Simulation summary

With PET-OMAD-S+D3(BJ) (machine-learned potential), we obtain for NOClF$_{4}$ [No. 108] (under 4.5 GPa) an average volume per atom of 12 Å³ per atom.
Calculations on Al2BP2As [P3m1] (-0.5% biaxial strain in the (0001) plane) with GGA-PBEsol yield an average volume per atom of 18 Å³ per atom.
With PET-OMat-S (machine-learned potential), we obtain for Pb$_{2}$SSe [No. 166] an average volume per atom of 29 Å³ per atom.
With PET-OMat-S (machine-learned potential), we obtain for AlNiF$_{6}$ [No. 148] an average volume per atom of 11 Å³ per atom.